Calculated properties

With r2SCAN with HSE06 band edges, we obtain for Ti(Ta) in orthorhombic Sr4RhTaO8 in Cmmm, no. 65 (at the chemical potential limit most favorable to the defect) (remark: further charges may be stable) a defect formation energy E^f for a mid-gap Fermi level of -1.02 eV.

Calculations on Al(Zn) in tetragonal ordered ZnSn0.5Si0.5As2 in I-4, no. 82 (Wyck. 2a, frac. coords. 0 0 0) with HSE yield a (+/0) thermodynamic transition level above the valence band edge of 1.36 eV and a (+/0) thermodynamic transition level below the conduction band edge of 0.00 eV.

Calculations on O(N) in monoclinic magnesium germanium nitride in Cm, no. 8 (2a site at x = 0.44, y = 0, z = 0.8, in equilibrium with the competing phases the host would decompose into) with r2SCAN with HSE06 band edges yield a defect formation energy E^f for a mid-gap Fermi level of 0.60 eV.

With HSE, we obtain for neutral V(I) in rubidium iodide (rock-salt, net charge 0, unpaired electrons: 1) (remark: this method missed its lab check) a formation energy referenced to half an isolated I2 molecule of 3.81 eV.

With r²SCAN, we obtain for neutral V(O) in trigonal barium borophosphate in P3121, no. 152 (O-rich chemical potential, lattice site 6c, frac. coords. [0.14, 0.57, 0.3]) a formation energy before geometry optimization of 5.00 eV and a ΔM_net of 0.0 μ_B.

Calculations on a dilute S solute in Pd3B in Pnma with r²SCAN (remark: it replaces B; with a chemical potential of -0.56 eV for the replaced atom) yield a solution enthalpy referenced to the pure solute element of -0.18 eV.

With r²SCAN, we obtain for neutral V(Ca) in orthorhombic CaSn in Cmcm, no. 63 (calcium chemical potential at its upper limit) a formation energy before geometry optimization of 2.10 eV.

Calculations on triclinic sodium metaphosphate in P-1, no. 2 with r2SCAN with HSE06 band edges (remark: only lower bounds) yield a p-type pinning energy E_pin(p) − E_VBM of 0.96 eV and an n-type pinning energy below the conduction band minimum of 1.96 eV.